Simulation summary

At the harmonic transition-state theory on RPBE//rev-vdW-DF2 level, the CH3N(CH3)CH2CHN(CH3)CH3 + O → CH3N(CH3)CH2CN(CH3)CH3 + OH reaction with all species adsorbed on Ni(111) shows a log10 of the forward rate constant in s⁻¹ (200 °C, per site at unit coverages) of 0.6, a log10 of the forward rate constant in s⁻¹ (300 °C, per site at unit coverages) of 2.9, a log10 of the forward rate constant in s⁻¹ (400 °C, per site at unit coverages) of 4.5 and a log10 of the backward rate constant in s⁻¹ (300 °C, per site at unit coverages) of 1.9.

According to rev-vdW-DF2, the reaction WBr2* + H* → WBr* + HBr* on Si-terminated tetragonal WSi2(112) (remark: this method puts whole depositions too far uphill) has a reaction energy (each species adsorbed separately) of 1.59 eV.

At the r²SCAN+rVV10 on rev-vdW-DF2 geometries level, an ordered monolayer of the alkene C10H20 (Si-H* + R-CH=CH2 → Si-CH2CH2R*, R = octyl) on (111)-oriented silicon passivated with one hydrogen atom on each topmost atom (3.91 molecules per nm², 2 per cell) (remark: this kind of calculation missed its lab check; such changes were mostly too negative) shows a change in work function on coating (the step in the vacuum level, with no band bending) of -0.73 eV.

At the scalar-relativistic MP2 level, a pair of neutral He and Cr atoms in vacuum (lowest electronic state found, relative to the separate atoms) (remark: not checked against measurements) shows an interaction energy (2.2 Å apart) of 0.297 eV, an interaction energy (2.4 Å apart) of 0.202 eV, an interaction energy (2.6 Å apart) of 0.134 eV and an interaction energy (2.8 Å apart) of 0.087 eV.

At the r²SCAN+rVV10 level, the reaction Si-C + HF → Si-F + H-C of one molecule with one Si-C bond in OSG (SiCOH) with a Si-CH2-Si to Si-O-Si ratio of 1:3 (Si32C16O48H32 cell) (at one 1.86 Å bond picked as typical, with the attacked Si bonded to 2 O and 2 C, and the leaving C to 2 H and 2 Si at angles of 108°, 110° and 118° to the bond) (remark: the glass is a bond-switching model) shows a zero-point correction to the energy of the molecule beside the bond before it reacts (relative to the free gas and the empty glass) of 0.07 eV, a zero-point correction to the transition-state energy (relative to the free gas and the empty glass) of -0.03 eV and a zero-point correction to the reaction energy (from the free gas and the empty glass) of 0.12 eV.

According to DFT-r2SCAN, a Ga atom (bonded to 4 O; 2.76 Å from the defect) at interstitial H (charge -1; as a hydroxyl; nearest metals Zn at 2.4 Å, Ga at 2.4 Å, Ga at 2.8 Å, Ga at 3.4 Å and Ga at 3.6 Å) in amorphous InGaZnO4 generated with a cooling rate of 270 K/ps (remark: such values missed their lab check; a learned potential made the glass; metals trap two of the electrons, and in HSE06 such forms are almost never as stable as charge +1; includes a lasting rearrangement of the glass) has a quadrupole coupling C_Q of ⁷¹Ga of -23.9 MHz and a field-gradient asymmetry η of 0.35.

At the DFT-r2SCAN level, diamond-structure Si (Fd-3m) in which Te replaces 0.463% of the atoms (N_Te = 2.3×10²⁰ cm⁻³) (periodic array of neutral dopants, at the undoped r2SCAN lattice, no spin-orbit coupling) (remark: not checked against measurements; its carriers are neither clearly free nor bound) shows a dopant scattering potential for electrons (rms matrix element times cell volume, between states 0.39 Å⁻¹ apart and 0.00 eV from the band edge) of 120 eV Å³.

At the rev-vdW-DF2 level, an antiparallel bilayer of PtSe2 in AbC AcB stacking (under a vertical pressure of 4 GPa, sites lettered from the bottom, anions in capitals) (remark: not checked against measurements; sensitive to the choice of valence shells) shows an interlayer spacing between the facing atomic planes of 2.470 Å.

According to HSE06 on r²SCAN geometries, a Zn atom (bonded to 4 O at 1.92 to 2.04 Å) in non-crystalline In–Ga–Zn oxide with [In]:[Ga]:[Zn] = 2:1:3 (defect-free, quenched sample 1) (remark: such values missed their lab check; a learned potential made the glass) has a quadrupole coupling C_Q of ⁶⁷Zn of 30.3 MHz.

At the scalar-relativistic r²SCAN level, a pair of neutral Mo and Xe atoms in vacuum (lowest electronic state found) shows an energy of the next electron configuration found above the lowest (0.6 Å apart) of 0.24 eV, an energy of the next electron configuration found above the lowest (0.7 Å apart) of 0.02 eV, an energy of the next electron configuration found above the lowest (0.9 Å apart) of 0.49 eV, an energy of the next electron configuration found above the lowest (1 Å apart) of 0.34 eV, an energy of the next electron configuration found above the lowest (1.1 Å apart) of 0.01 eV and an energy of the next electron configuration found above the lowest (1.2 Å apart) of 0.86 eV.

According to RPBE on rescaled r²SCAN geometries, the Pt-Pt pair (Pt on Ni's site) in NiSi [Pnma] (MnP type structure, 96-site supercell, 3.41 Å apart, on lattice sites 3.34 Å apart, sharing 2 host neighbours) (remark: not checked against measurements) has a binding energy (positive if they attract) of 0.003 eV.

At the HSE06 on r²SCAN geometries level, an O atom (bonded to 2 In and 2 Zn at 2.06 to 2.27 Å) in amorphous In-Zn oxide (In:Zn = 1:1) (defect-free, quenched sample 3) (remark: such values missed their lab check; a learned potential made the glass) shows a quadrupole coupling C_Q of ¹⁷O of 1.64 MHz.

According to DFT-r2SCAN, an O atom (neighbours Ga at 1.84 Å (which has 4 O), Ga at 1.87 Å (3 O), Zn at 1.96 Å (3 O); 3.02 Å from the defect) at an O vacancy holding two H (charge +1; as H2; the missing O was bonded to 2 Ga and 2 Zn; nearest metals Ga at 1.9 Å, Zn at 2.4 Å, Zn at 3.0 Å, Zn at 3.0 Å and Ga at 3.1 Å) in amorphous Ga-Zn oxide (Ga:Zn = 1:1) (remark: a learned potential made the glass; this form is never the stable one in HSE06) has a net s spin on the atom (in its PAW sphere) of 0.017 electrons and a net p spin on the atom (in its PAW sphere) of 0.051 electrons.

According to rev-vdW-DF2, the reaction cyclo[CH(SiH3)CHCHCHCH]* → (Cp)* + SiH3* on Sc/Si-terminated ScSi(010) (axes c < a < b) (remark: this method missed its lab check; the program warned about an electronic state) has an activation barrier from the adsorbed reactant of 0.40 eV.

At the binary-encounter-Bethe (BEB) theory on Hartree-Fock orbitals with an ωB97M-V threshold level, gaseous RhOCl2 (name: dichlorooxorhodium) (remark: not checked against measurements; Hartree-Fock's electronic state may differ from DFT's) shows a total electron-impact ionization cross section at 12 eV of 0.0649 Å², a total electron-impact ionization cross section at 15 eV of 1.02 Å², a total electron-impact ionization cross section at 20 eV of 3.36 Å², a total electron-impact ionization cross section at 30 eV of 6.90 Å², a total electron-impact ionization cross section at 50 eV of 10.1 Å² and a total electron-impact ionization cross section at 70 eV of 10.9 Å².

According to ωB97M-V//r²SCAN+rVV10, SiMe2(NMe2)2 adsorbed on amorphous SiO2 with 4.1 F per nm² (coverage 0.69 per nm², intact) (remark: not checked against measurements; one small patch, and a learned potential made the glass; the surface is metastable, as it has a lower form) has an adsorption energy (negative if bound) of -0.76 eV.

At the RPBE level, ruthenium aluminide [Pm-3m] (under a constant hydrostatic pressure of 4 GPa, in tension along [111], other stresses relaxed, stress and strain counted from the hydrostatic state) (remark: past the first instability in r2SCAN) shows a true tensile stress (at 15% tensile strain) of 22.7 GPa, a true tensile stress (at 17.5% tensile strain) of 22.9 GPa, a true tensile stress (at 20% tensile strain) of 22.6 GPa, a true tensile stress (at 22.5% tensile strain) of 22.7 GPa, a true tensile stress (at 25% tensile strain) of 22.8 GPa and a true tensile stress (at 27.5% tensile strain) of 22.8 GPa.

According to DFT-r2SCAN, Al at the Σ17(410)[001] STGB in fcc Cu (one solute atom per 0.79 nm²) (remark: not checked against measurements) has a free-surface segregation energy from a substitutional site in bulk Cu (negative if bound) (solute at its most stable site on either fracture surface) of -0.07 eV.

At the r²SCAN+rVV10 level, SiI4 adsorbed on bare Rh(111) (coverage 1.01 per nm², reacted: split into SiI (on Rh) and 3 × I (on Rh), 3 I-Si bonds opened) (remark: this method missed its lab check) shows a reactive adsorption energy from the gas (negative if exothermic) of -7.64 eV.

At the r²SCAN+rVV10//rev-vdW-DF2 level, the reaction Al(C2H5)2(acac)* → Al(C2H5)(acac)* + C2H5* on Al-terminated θ-CuAl2(001) (acac: acetylacetonate) (remark: the same calculation in rev-vdW-DF2 missed its lab check) shows an activation barrier from the adsorbed reactant of 0.45 eV and an energy of the transition state relative to the gas-phase reactant of -1.59 eV.

At the rev-vdW-DF2//r²SCAN+rVV10 level, the reaction [C4H9S]* + SiH3(NiPr2) → NiPr2* + [C4H9S]SiH3 (SiH3(NiPr2) = (diisopropylamino)silane) at a full inhibitor layer of butanethiol (bound by BuSH → C4H9S* + ½ H2; 5.9 per nm²), less one molecule per cell, on bare Mo(110) (1.54 nm² cell) (remark: not checked against measurements; from a constrained structure, not a true saddle) shows a transition-state energy (relative to the separated reactants) of 3.71 eV and an activation barrier (from the adsorbed state) of 4.14 eV.

According to ωB97M(2)//PBE0-D3(BJ), the gas-phase reaction SiH3N(C(CH3)(NCH(CH3)2))(CH(CH3)2) → SiHN(C(CH3)(NCH(CH3)2))(CH(CH3)2) + H2 (remark: the same calculation in ωB97M-V missed its lab check on main-group barriers) has an activation enthalpy at 298 K (one step) of 238.0 kJ/mol.

At the optB86b-vdW level, an antiparallel bilayer of SnSe2 on GaSe midway between AbbA BaC and AbbA CbA stacking (sites lettered from the bottom, anions in capitals, strained to a common lattice) (remark: not checked against measurements) shows an electrostatic potential step (vacuum above minus below) of -87.8 mV.

According to r²SCAN (VASP), interstitial Cu at the I3 (T2) stacking fault on (0001) in germanium [P6_3/mmc] (charge +1) (remark: not checked against measurements; the reference site may not be converged) has a segregation energy (on the lowest site in or beside the fault, negative if bound) of 0.057 eV.

According to rev-vdW-DF2, the reaction CHCHCHCHC(CH)O* + O* → CHCHCHCHC(C)O* + OH* on Ir(211) (remark: this method missed its lab check) has an activation barrier from the separately adsorbed reactants of 1.58 eV.

According to PBE0-D3(BJ)/SMD//B3LYP-D4 with no outer waters, the aqueous conversion of [ZrF(H2O)7]³⁺ (dodecahedral, singlet) to [ZrF(H2O)6]³⁺ (capped octahedral, singlet) (balanced by liquid water) (remark: not checked against measurements) has a standard Gibbs energy change at 25 °C of 4.1 kJ/mol.

According to ωB97M(2)//PBE0-D3(BJ), the gas-phase reaction iPr-dad → CH3CH(CH3)NCHCHN + CH3CHCH3 (iPr-dad: 1,4-diisopropyl-1,4-diazabutadiene) (remark: not checked against measurements) has a reaction enthalpy at 298 K of 330.6 kJ/mol.

At the rev-vdW-DF2//r²SCAN+rVV10 level, a full inhibitor layer of pentanenitrile (bound by BuCN + H* → C5H10N*) on amorphous HfO2 with 6.7 OH per nm² (1.19 nm² cell, 3.3 molecules per nm²) (remark: r2SCAN+rVV10 missed its lab check on layers' densities and losses; one patch of a glass that a learned potential made; this layer may not form) shows a mean reaction energy per molecule of -1.23 eV and a reaction energy of putting back the most weakly held molecule of -1.16 eV.

According to DFT-r2SCAN, a free-standing (100) slab, 2.19 nm thick, of PtAl [P2_13] (18 atomic layers, both faces Al/Pt-terminated and cut 0.92 Å above the next Al/Pt layer, 300 K, current along the less conductive in-plane <100> axis, by projection on atomic spheres) has a share of the ballistic conductance (layer 13 from the top, Al/Pt) of 4.5 %, a share of the ballistic conductance (layer 14 from the top, Al/Pt) of 5.7 %, a share of the ballistic conductance (layer 15 from the top, Al/Pt) of 7.1 %, a share of the ballistic conductance (layer 16 from the top, Al/Pt) of 6.8 %, a share of the ballistic conductance (layer 17 from the top, Al/Pt) of 11.1 % and a share of the ballistic conductance (layer 18 from the top, Al/Pt) of 10.4 %.

According to r²SCAN+rVV10, dicarbonyl(cyclopentadienyl)(ethyl)ruthenium adsorbed on clean W(110) (1.13 nm² cell) has a shortest distance from the molecule's C to the surface's W of 2.05 Å, a shortest distance from the molecule's O to the surface's W of 2.15 Å, a shortest distance from the molecule's Ru to the surface's W of 2.82 Å, an elongation of the molecule's most stretched C-O bond on adsorption of 18 % and a net Bader charge of the adsorbed molecule of -2.31 e.

At the r²SCAN+rVV10 level, the reaction O-H* + O-AlCl2* → (O)2AlCl* + HCl (later ligand exchange; following O-H* + AlCl3 → O-AlCl2* + HCl; the grafted Al is bonded to one O and two OH of the surface) on hydroxylated α-Al2O3 substrate, (0001) face, bridging OH site density 15.3 nm⁻² (1.37 nm² cell) (remark: this method missed its lab check on barriers; the saddle covers only part of the step) shows an activation barrier of 0.53 eV, a reverse barrier (from the adsorbed products) of 0.14 eV and an overall barrier (largest rise from any state to a later one, desorption included) of 0.87 eV.

At the r²SCAN+rVV10 level, atomic Br adsorbed on hydroxylated anatase TiO2(001), with 4.7 terminal OH per nm² (coverage 0.78 per nm²) (remark: the real surface's reconstruction is left out) shows a deformation energy of the surface of 0.12 eV, an interaction energy of the deformed adsorbate and surface of -0.69 eV, a nonlocal dispersion term of the adsorption energy of -0.12 eV and a zero-point energy change on adsorption of 0.01 eV.